Calculated properties

- BiTlSe2 (space group R-3m): r2SCAN meta-GGA crystal density 7.86 g/cm³, formation energy ΔE_cp relative to the most competing phases -66 meV atom⁻¹, cohesive energy (E_coh) 2.86 eV atom⁻¹
- Tl2MgSr (space group Fm-3m): r2SCAN meta-GGA crystal density 7.63 g/cm³, cohesive energy (E_coh) 2.24 eV atom⁻¹, DOS(E_F) 0.262 per eV per atom
- Zn2Cu4Pd (space group C2/m): r2SCAN meta-GGA crystal density 9.31 g/cm³, cohesive energy (E_coh) 3.41 eV atom⁻¹, DOS(E_F) 0.273 per eV per atom
- ZnPbF6 (space group R-3): r2SCAN meta-GGA crystal density 5.81 g/cm³, formation energy ΔE_cp relative to the most competing phases -32 meV atom⁻¹, cohesive energy (E_coh) 3.49 eV atom⁻¹